First-principles data

- amorphous InGaZnO$_{4}$ with a low mass density of 5.24 g cm⁻³, Zn atom (neighbours O at 1.93, 1.96 and 2.00 Å; H at 1.62 Å; nearest metal Ga at 2.95 Å; 1.62 Å from the defect) at an O vacancy holding one H (charge +1; as H on metal; the missing O was bonded to 1 Ga and 2 Zn; nearest metals Ga at 1.6 Å, Zn at 2.0 Å, Zn at 2.1 Å, Zn at 3.4 Å and Ga at 3.6 Å): HSE06 on r2SCAN geometries (remark: such values missed their lab check; a learned potential made the glass) quadrupole coupling C_Q of ⁶⁷Zn -13.2 MHz, field-gradient asymmetry η 0.59